PBE gives a (10-10) surface slab of CV$_{2}$ (~10 Å thick, outermost V replaced by W) an E$_{vac}$ − E$_{F}$ of 4.01 eV.
PBEsol gives Mo$_{2}$Nb(100) surface in Fmmm, orthorhombic (6.3 Å thin film) an E$_{vac}$ − E$_{F}$ of 3.89 eV.
PBEsol predicts that CoIr$_{2}$(0001) surface in P-3m1, trigonal (6.4 Å thin film) has an E$_{vac}$ − E$_{F}$ of 5.57 eV.
PBEsol predicts that C$_{2}$SiW(11-20) surface in P3m1, trigonal (7.7 Å thin film) has an E$_{vac}$ − E$_{F}$ of 4.64 eV.